Hf2Te (P63/mmc)
functional: r²SCAN
formation energy: -0.50 eV/atom

Nd2Os3B5 (C2)
functional: r²SCAN
formation energy: -0.55 eV/atom

pyrochlore mercury pyroantimonate
functional: r²SCAN
formation energy: -1.18 eV/atom

Li3La3Sb4 (I-43d)
functional: r2SCAN+rVV10
formation energy: -1.05 eV/atom